DFT results

BLYP predicts that potassium manganese chloride (KMnCl<sub>3</sub>) [P4/mbm] (remark: not the ground state) has a net magnetic moment μ of 1.00 μ_B/atom. HSE06 predicts that the (001) face of gadolinium disulfide (GdS<sub>2</sub>) [P2<sub>1</sub>/c] (3.9-Å-thick slab) has a net magnetic moment μ of 2.33 μ_B/atom. r2SCAN+SOC predicts that CsUAuSe3 [Cmcm] has a net magnetic moment μ of 0.32 μ_B/atom. r²SCAN predicts that a (111) surface slab of K<sub>2</sub>VBr<sub>6</sub> (~12 Å thick, indexed on the ordered crystal's axes, outermost K replaced by Cs) has a net magnetic moment μ of 0.11 μ_B/atom. HSE06 predicts that the MgCoO<sub>3</sub> (0001) surface [R-3] (9.0-Å-thick slab) has a net magnetic moment μ of 0.20 μ_B/atom. PBEsol predicts that Ti<sub>5</sub>Mn<sub>4</sub>Ru [P4/mmm] has a net magnetic moment μ of 0.22 μ_B/atom. r²SCAN predicts that a (10-10) film of Ti2NiAl3 (about 9 Å thick (on the ordered crystal's own axes), with Si for the outermost Al) has a net magnetic moment μ of 0.38 μ_B/atom. r²SCAN gives PtCo<sub>2</sub>Ni<sub>2</sub>Al<sub>5</sub> [Cm] a net magnetic moment μ of 0.31 μ_B/atom. MS-B86bl gives MnNiSn [F-43m] a net magnetic moment μ of 1.25 μ_B/atom. PBEsol predicts that the thortveitite-type manganese(II) pyroarsenate (110) surface (10.4-Å-thick slab) (remark: not the ground state) has a net magnetic moment μ of 0.91 μ_B/atom. optB86b-vdW gives CeNi<sub>2</sub>Ge<sub>2</sub> [I4/mmm] a net magnetic moment μ of 0.05 μ_B/atom. LDA predicts that the (110) surface of CoPt3 [P4/mmm] (3.8 Å film) has a net magnetic moment μ of 0.72 μ_B/atom. HSE06 predicts that the SrNi<sub>2</sub>ZnF<sub>8</sub> (010) surface [Cmmm] (10.5-Å-thick slab) has a net magnetic moment μ of 0.33 μ_B/atom. PBEsol+SOC predicts that the TiMnPtAl (110) surface [F-43m] (4.2-Å-thick slab) (remark: doubtful) has a net magnetic moment μ of 0.50 μ_B/atom. HSEsol predicts that a (001) surface slab of ZrMnGe (~14 Å thick, indexed on the ordered crystal's axes, outermost Zr replaced by Hf) has a net magnetic moment μ of 0.91 μ_B/atom. LDA predicts that CrCoB [Fmmm] has a net magnetic moment μ of 0.35 μ_B/atom. r²SCAN gives FeCo4Ni7 [P-1] a net magnetic moment μ of 1.27 μ_B/atom. PBEsol gives a (10-10) surface slab of Ti<sub>3</sub>In (about 10 Å thick, with bismuth in place of the outermost indium) a net magnetic moment μ of 0.15 μ_B/atom. HSE06 predicts that rubidium manganese bromide (RbMnBr<sub>3</sub>) [P6<sub>3</sub>/mmc] (remark: not the ground state) has a net magnetic moment μ of 1.00 μ_B/atom. BLYP gives ordered MnAl<sub>2.5</sub>Ga<sub>0.5</sub> [Cmmm] a net magnetic moment μ of 0.45 μ_B/atom. PBEsol predicts that Fe<sub>2</sub>Co<sub>2</sub>Ni<sub>3</sub>Au<sub>5</sub> [Cm] has a net magnetic moment μ of 0.91 μ_B/atom. HSE06 gives MnCo8 [I4/mmm] a net magnetic moment μ of 2.05 μ_B/atom. PBEsol+SOC gives AmP [Fm-3m] a net magnetic moment μ of 2.80 μ_B/atom. r²SCAN gives MnCr<sub>2</sub>O<sub>8</sub> [P-3] a net magnetic moment μ of 0.27 μ_B/atom.